Simulation summary

Within HISS+SOC, a (100) film of AgZn2GaS4 (about 11 Å thick ({110} on the underlying tetragonal axes), with Te for the outermost S) is found to have an E_vac − E_VBM of 6.10 eV.